Computed values

| Formula | Symmetry | Theory | Remark | ΔEf [eV atom⁻¹] |
|---|---|---|---|---|
| thallium manganese chloride Tl3MnCl5 | I4/mcm | DFT-r2SCAN | - | -1.34 |
| gadolinium chromium germanide GdCr2Ge2 | I4/mmm | DFT-PBEsol | - | -0.39 |
| sodium scandium silver chloride NaScAg2Cl6 | R3 | WC | doubtful: it includes the strain energy of another functional's geometry | -1.39 |
| Cd4OS3 | Pmn2_1 | DFT-PBEsol | - | -0.71 |